First-principles data

ionization equilibrium [Co(H3SiO4)(H2O)5]⁺ ⇌ H⁺ + [Co(H3SiO4)(OH)(H2O)4] in aqueous media, ligand, in any protonation state: silicate by PBE0-D3(BJ)/SMD//B3LYP-D4 with no outer waters and a literature proton hydration energy (remark: the same calculation in ωB97M-V/SMD missed its lab check; the method's mean absolute error on like measurements is 4.1 log units) -> pKa (25 °C) 11.3
reaction [Fe(H3SiO4)(H2O)5]²⁺ ⇌ [Fe(H3SiO4)(OH)(H2O)4]⁺ + H⁺ in aqueous solution, ligand, in any protonation state: silicate by PBE0-D3(BJ)/SMD//B3LYP-D4 with 12 explicit outer waters (remark: the same calculation in ωB97M-V/SMD missed its lab check; the method's mean absolute error on like measurements is 2.2 log units) -> pKa (25 °C) 3.6